formula; space group; case; method; remark; result
bcc Mo(110) / D513 Ni2Al3(11-20) junction; -; listed from the bottom up, matched at 9:2 surface cells, strained by up to 1.9%, each crystal's close-packed rows turned from the last one's by 12°; RPBE; "the same calculation in r2SCAN missed its lab check; an idealized interface"; Wad (Ni₂Al₃ on Mo) 3.12 J/m^2
clean Si(001)-2×1; -; neutral In atom on Si's site, 2.36 nm² cell; r2SCAN+rVV10; -; mean length of the In atom's bonds to the host (in the ninth atomic layer) 2.53 Å
V_O defect in amorphous In-Ga-Zn oxide, In/Ga/Zn = 1/1/4; -; 156-atom sample no. 6, Fermi level at the conduction band minimum, against ½O2; DD-PBE0; "a learned potential made the glass; not checked against measurements"; "min. E_f over sites (charge state +2) 2.92 eV; min. E_f over sites (charge state 0) 2.82 eV"
Ga-Zn-O in the amorphous phase (Ga:Zn at. ratio 1:2); -; O atom (bonded to 2 Ga and 1 Zn at 1.83 to 1.99 Å), defect-free, quenched sample 2; HSE06 on r2SCAN geometries; "such values missed their lab check; a learned potential made the glass"; oxygen-17 quadrupolar coupling C_Q 4.55 MHz
reaction Al(CH3CH(CH2)CH3)3Cl* + Ti(N(CH3)2)2Cl* → Ti(CH3CH(CH2)CH3)(N(CH3)2)2Cl* + Al(CH3CH(CH2)CH3)2Cl* on Al-terminated γ-TiAl(110); -; -; r2SCAN+rVV10//rev-vdW-DF2; "this method puts whole depositions too far uphill; the slab's lower magnetic state isn't used"; reaction energy relative to isolated adsorbed species, without coadsorbate interactions -0.16 eV
gas-phase reaction ZrCp2(NEt2)2 → ZrCp2(NEt2) + NEt2; -; -; PBE0-D3(BJ); -; "R(Zr-N_LG) in the reactant, LG = leaving group 2.097 Å; total Wiberg-Mayer bond order to the dissociating ligand 0.92; relaxed force constant of the bond that breaks 224 N/m; sum of Bader atomic charges over the leaving ligand in the reactant -0.58 e; bond snapping energy (electronic, unrelaxed fragments) 346 kJ/mol"
the transition state of the gas-phase oxidative addition Rh(CH2CHCH2)(CO)2 + NH3 → RhH(CH2CHCH2)(NH2)(CO)2; -; singlet path; ωB97X-D3(BJ); -; "absolute value of the imaginary frequency 1038 cm⁻¹; sum of Hirshfeld charges on the atoms of the first reactant 0.16 e"
H-covered Si(111) at 1.3 H atoms/nm², starting from the clean (2×2) reconstruction with adatoms and rest atoms; -; removal of one surface atom as SiH2(g), 1.53 nm² cell; r2SCAN+rVV10; "not checked against measurements; an upper bound"; energy of removal at the most favourable site found, using surface ligands where any are needed 5.22 eV
gas-phase reaction NbCl4(OSiMe3) → NbCl4 + OSiMe3; -; -; a collision-limit estimate on ωB97M(2)//PBE0-D3(BJ); not checked against measurements; "upper-bound log10 k(p→∞) at 200 °C, with k in s⁻¹ -25.0; upper-bound log10 k(p→∞) at 300 °C, with k in s⁻¹ -17.2; upper-bound log10 k(p→∞) at 400 °C, with k in s⁻¹ -11.7"
pristine W(110); -; "reaction Mo(NMe2)4 → Mo(NMe2)3* + NMe2* (Mo(NMe2)4 = tetrakis(dimethylamido)molybdenum) at a full inhibitor layer of acetylacetone (enol) (bound by Hacac → C5H7O2* + ½ H2; 2.7 per nm²), 1.48 nm² cell"; optB88-vdW//r2SCAN+rVV10; "not checked against measurements; a structure isn't fully relaxed; from a constrained structure, not a true saddle; its electronic state is in doubt; the inhibitors move aside, over an unknown barrier"; "apparent barrier (transition state vs. separated reactants) 4.86 eV; reaction barrier from the adsorbed state 5.75 eV; ETS(inhibited) − ETS(uninhibited), each at its best site 9.03 eV"
the gas-phase ion-pair formation e⁻ + GeCl3(NiPr2) → GeCl3⁻ + NiPr2⁺ (rearranged) + e⁻; -; -; r2SCAN-D4//ωB97X-D3(BJ); not checked against measurements; 0 K thermochemical threshold energy 4.22 eV
tetragonal (P42/nmc) Hf₀.₇₅Zr₀.₂₅O₂ with uncompensated O vacancies on 4.69% of the O sites; -; stress-free, one quasi-random Hf24Zr8O61 cell; DFT-r2SCAN; "the same calculation in r2SCAN+rVV10 missed its lab check; the tetragonal cell is distorted, and is tetragonal only on average; functionals disagree widely"; "average low-frequency dielectric constant at constant strain 105.1; ε_min^S (static, smallest principal value) 18.6; intermediate principal value of the clamped static dielectric tensor 49.5; maximum principal value of the clamped static dielectric tensor (constant strain) 247.1"
α-cristobalite SiO₂(101) with single silanols (one OH per surface Si) at 4.9 per nm²; -; "reaction O-SiMe2(NMe2)* → O-SiHMe2* + MeN=CH2 (β-hydride elimination; following O-H* + SiMe2(NMe2)2 → O-SiMe2(NMe2)* + HNMe2; the grafted Si is bonded to one O of the surface), 1.63 nm² cell"; transition-state theory on HSE06-D3(BJ)//r2SCAN+rVV10; not checked against measurements; "lg(k/s⁻¹) at 100 °C -34.3; lg(k/s⁻¹) at 200 °C -24.1; lg(k/s⁻¹) at 300 °C -17.5; lg(k/s⁻¹) at 400 °C -12.8"
Al5Mo; R-3c; Al on Mo's site; DFT-r2SCAN; -; "relaxation volume in a 192-site supercell 5.7 Å3; minimum interatomic distance between the defect atom and Al 2.73 Å"
4H-SiC; -; Si-site Mo, 4H polytype, charge +2, on the Si site with 4 C at 1.89 to 1.90 Å; DFT-r2SCAN; -; "Bader partial charge q on one carbon atom lying 1.9 Å from the defect center -2.17 e; mean Bader charge on 3 C atoms at 2.0 Å from the defect centre -2.21 e; mean Bader charge on 11 Si atoms at 3.1 Å from the defect centre 2.72 e"
Rh4 cluster adsorbed on clean AlN(10-10); -; lowest form found, unreacted with the surface; r2SCAN+rVV10; "this method missed its lab check; a larger cell may hold a lower, longer shape"; "per-atom dissociation energy of the supported cluster into isolated adatoms 0.71 eV; detachment energy of one atom to an isolated adatom 0.92 eV; energy per atom relative to the bulk metal 1.71 eV; cluster binding energy per atom with respect to atoms in vacuum (> 0 if bound) 4.08 eV; energy cost of dividing into two surface-bound clusters with 2 and 2 atoms 0.84 eV"
(312) twin boundary in MnP-type NiSi; -; -; DFT-PBEsol; "not checked against measurements; a lower structure may exist"; work of separation into two free surfaces 3.08 J/m^2
C1 Mo2; Pbcn; H at an interstitial site, most stable site, H next to 6 Mo and 2 C; DFT-r2SCAN; -; "shortest H-Mo interatomic distance 2.09 Å; shortest H-C interatomic distance 2.42 Å; distance from H to the nearest ideal Mo lattice site 2.07 Å"
a-In–Ga–Zn–O with cation ratio In:Ga:Zn = 2:1:1; -; "In atom (bonded to 6 O; 2.69 Å from the defect) at interstitial H (charge -1; as a hydroxyl; nearest metals In at 2.6 Å, In at 2.7 Å, Zn at 2.8 Å, Ga at 2.8 Å and Zn at 3.2 Å)"; LAK on r2SCAN geometries; "such values missed their lab check, which had only other elements; a learned potential made the glass; it may ionize in a larger cell; metals trap two of the electrons, and in HSE06 such forms are almost never as stable as charge +1"; ¹¹⁵In quadrupole coupling C_Q (eQV_zz/h) 286 MHz
single Hf atom on freestanding 1H-WS₂ monolayer with two adjacent S column vacancies (four S atoms missing); -; -; HSE06+rVV10 on r2SCAN+rVV10 geometries; "not checked against measurements; leaving the opening costs more"; through-plane migration barrier across the sheet from the landing site 3.41 eV
Mo(PF3)3 adsorbed on Mo(110); -; -; rev-vdW-DF2; -; "shortest bond from adsorbate Mo to surface Mo 2.55 Å; shortest F–Mo bond length between adsorbate and surface 2.44 Å; shortest P–Mo bond length between adsorbate and surface 2.29 Å; d_max(Mo-P) within the adsorbate 2.90 Å; d_max(F-P) within the adsorbate 1.70 Å; length of the Mo–F bond in the adsorbed state 2.36 Å"
bare tetragonal W2N(001), of the β-Mo2N type; -; H2 adsorbed, 1.46 nm² cell; RPBE//r2SCAN+rVV10; "not checked against measurements; its electronic state is in doubt; the adsorbed molecule has a nearly broken bond; the slab has a lower form"; molecular ΔE_ads (negative for binding) -0.42 eV
H_i near the a-HfO₂/a-In₃GaZn₂O₈ interface; -; 3.6 Å into the amorphous In3GaZn2O8 from interface 2, bonded to 1 O at charge +1, bonded to 1 In at charge -1; DFT-HSE06; "one site in one model; one charge is only metastable; this method missed its lab check; includes rebonding"; configuration coordinate displacement ΔQ for the +1/-1 transition 13.4 amu^½ Å
one zinc atom on an unsupported 1T-phase PtSe₂ monolayer with one selenium vacancy on the upper side; -; -; HSE06+rVV10 on r2SCAN+rVV10 geometries; "not checked against measurements; assumes that the spin changes freely"; "activation energy for passing through the sheet from above, starting from the landing site 1.82 eV; out-of-plane diffusion barrier across the sheet from the bottom side, from the landing site 1.02 eV"
hydroxyl-covered monoclinic HfO₂(-111) with OH densities of 2.3 nm⁻² (terminal) and 2.3 nm⁻² (bridging); -; "C atom (bonded to 3 H and O; one of 4 alike) of intact adsorbed Hf(OMe)4, coverage 0.76 per nm²"; r2SCAN on r2SCAN+rVV10 geometries; a bond of the surface opens; "Bader charge on C in the ground state 0.48 e; atoms-in-molecules (AIM) charge on C with the core vacancy present and its charge counted -0.59 e; change in adsorbate Bader electron population from the ground state to the core-hole state (overestimates electron transfer) 0.17; initial-state ΔBE(C 1s) range across like atoms (max − min) 0.75 eV"
alpha-SnO; P4/nmm; Nb on Sn's site; HSE06 + a hydrogenic model with r2SCAN's band mass; "an unsure finite-size correction; less sure for a partly filled d or f shell; this method missed its lab check"; "donor level (+1/0) above Ev 0.33 eV; donor level (+1/0) below Ec 0.01 eV"
In-Ga-O in the amorphous phase (In:Ga at. ratio 1:1); -; "Ga atom (bonded to 5 O; 3.80 Å from the defect) at interstitial H (charge -1; as H on metal; nearest metals In at 1.8 Å, Ga at 2.1 Å, In at 2.3 Å, Ga at 3.3 Å and In at 3.4 Å)"; LAK on r2SCAN geometries; "such values missed their lab check; a learned potential made the glass; usually not the lowest form at this charge"; ⁷¹Ga quadrupolar coupling constant C_Q 11.3 MHz
β-Si₃N₄; -; Mg at an interstitial site, charge +2; DFT-PBEsol; rough, as an atom is too loosely held to be harmonic; spring constant along the Mg–N axis for each of the 6 nearest N atoms -0.7 eV/Å²
gas-phase reaction IrCp(vtms)(CO) → IrCp(vtms) + CO; -; vtms: vinyltrimethylsilane; ωB97M(2)//PBE0-D3(BJ); not checked against measurements; bond dissociation enthalpy at 298 K 210.3 kJ/mol
Sc,Cl-codoped polar orthorhombic ZrO₂ (Pca2₁) with Sc on 3.12% of cation sites and Cl on 1.56% of anion sites; -; stress-free, one quasi-random Zr31ScO63Cl cell, single domain, axis 1 the long one and 3 along the polarization as counted from fluorite; DFT-HSE06; not checked against measurements; "C11 334 GPa; C22 388 GPa; C33 377 GPa; C23 122 GPa; C13 87 GPa; C12 125 GPa"
aqueous conversion of [CoF6]³⁻ (octahedral, singlet) to [CoF6]³⁻ (octahedral, quintet); -; -; LC-ωPBE-D3(BJ)/SMD//B3LYP-D4 with no outer waters; "not checked against measurements; a species may have a lower form"; standard free energy change ΔG° at 25 °C -20.0 kJ/mol
fcc Al; -; Zr at a substitutional site; RPBE; the same calculation in PBEsol missed its lab check; diagonal component of the isotropic elastic dipole tensor, P11 = P22 = P33 (positive for lattice expansion) 3.9 eV